Simulation summary

MgPt$_{5}$As (space group P4/mmm), (001) facet, top layer half a plane of As, then 2 Pt by DFT-r2SCAN => work function 5.20 eV
CuSbF$_{6}$ (space group Fm-3m), (110) facet, top layer 2 F, then CuSbF$_{2}$ by DFT-r2SCAN => work function 5.93 eV
Pr$_{2}$Ni$_{2}$Cd (space group P4/mbm), (110) facet, top layer half a plane of Cd, then Pr by DFT-r2SCAN => work function 3.27 eV
Mn$_{5}$SiB$_{2}$ (space group I4/mcm), (110) facet, top layer B, then Mn$_{4}$B$_{2}$ by DFT-r2SCAN => work function 4.74 eV